Simulation summary

Within DFT (r2SCAN), the (001) surface of potassium monofluorophosphate (K2PO3F) in #62 (terminated by O (out of OF), with F (out of OF), K, P, 2 O, K, K, 2 O, P, K, OF, OF and K beneath, from the bulk band edges) is found to have an ionization potential (IP) of 6.34 eV.
A random alloy of LuHoGe2O7 in P41212 was studied in hybrid DFT (HSE06) (remark: 4f levels left out), where its calculated band gap bowing parameter equals 0.01 eV.
A random alloy of Ga1.875Y0.125Se3 in Cc was studied in hybrid DFT (HSE06), where its bandgap calculated with spin–orbit coupling (SOC) equals 2.12 eV and its calculated band gap bowing parameter equals 0.60 eV.
Va_La⁰ in D03 LaMg3 (La-rich conditions) was studied in DFT (r2SCAN), where its defect formation enthalpy ΔH_f equals 0.99 eV.
The (001) surface of CoGeTe in #61 (Te-terminated, with Co beneath, from the bulk band edges) was studied in hybrid DFT (HSE06), where its electron affinity equals 4.35 eV.
A neutral S vacancy in Sc2(SO4)3 in R-3c (S-rich) was studied in DFT (r2SCAN), where its change in total magnetic moment equals 0.0 μB.
Va_Mo in 2H-molybdenum ditelluride in #194 was studied in r2SCAN+rVV10 with HSE06 band edges, where its E_ZPL (hole capture, initial charge -1) equals 0.71 eV, its E_rel (h⁺ capture at q = -1) equals 0.09 eV, its luminescence peak if a centre of charge -1 captures a hole radiatively equals 0.63 eV and its full width at half maximum of the emission band at 300 K for hole capture at charge -1 equals 0.16 eV.
A self-trapped hole in Nb2SiTe4 in P21/c was studied in r2SCAN+rVV10 (remark: no self-trapped carrier was found), where its polaron self-trapping energy equals 0.00 eV.
The (110) surface of La3Sn in #221 (terminated by a half layer of LaSn, with 2 La beneath) was studied in DFT (r2SCAN), where its electron work function equals 3.11 eV.
Within DFT (r2SCAN), the (Va_O + B_Si) complex in alpha-quartz silica in #154 is found to have a binding energy E_b (> 0 is attractive) for B_Si¹⁻ + Va_O²⁺ -> (B_Si–Va_O)¹⁺ of 4.78 eV, a binding energy E_b (> 0 is attractive) for B_Si⁰ + Va_O⁰ -> (B_Si–Va_O)⁰ of 3.16 eV and a binding energy E_b (> 0 is attractive) for B_Si¹⁻ + Va_O⁰ -> (B_Si–Va_O)¹⁻ of -0.14 eV.
Within r2SCAN+rVV10, the (010) surface of C26H22Bi2Br6S4 in #2 (H-terminated, with H, C, H, H, CHS, 2 C (out of C2Br) and C beneath, from the bulk band edges) is found to have an ionization potential (IP) of 5.08 eV.
Va_S in InSbS in #12 (optimal growth conditions for forming the defect) was studied in r2SCAN+rVV10 with HSE06 band edges, where its defect formation energy ΔH_D,q (q = +2, E_F = E_V) equals 1.69 eV, its defect formation energy ΔH_D,q (q = 0, E_F = E_V) equals 1.55 eV, its defect formation energy ΔH_D,q (q = -1, E_F = E_V) equals 2.68 eV and its defect formation energy ΔH_D,q (q = -2, E_F = E_V) equals 3.83 eV.